| compound | space group | theory | result |
|---|---|---|---|
| tetragonal Cu2Pr2O2TeSe | P4mm | r2SCAN shifted to the HSE06 gap | refractive index at long wavelengths 2.69; electronic permittivity 7.23; refractive index at 589 nm 2.93; birefringence at long wavelengths 0.097; birefringence at 589 nm 0.158; onset of direct absorption at 1 per μm 2.57 eV |
| orthorhombic CuTlRbI3 | Cmcm | r2SCAN+rVV10 | electrons per atom (filled shells, Rb 4p) 6.0; band centre from the valence band top (filled shells, Rb 4p) -10.91 eV; electrons per atom (filled shells, Tl 6s) 2.0; band centre from the valence band top (filled shells, Tl 6s) -4.44 eV; electrons per atom (filled shells, Tl 6p) 1.0; electrons per atom (filled shells, Cu 3d) 9.9 |
| monoclinic AlNi2 | C2/m | r2SCAN | interband ε2 (3 eV) 8.4; interband ε2 (5 eV) 12 |
| La3RuCu | C2/m | r2SCAN | colour CIELAB (L*) 81; colour CIELAB (a*) -1; colour CIELAB (b*) 2; colour CIELAB (C*) 2 |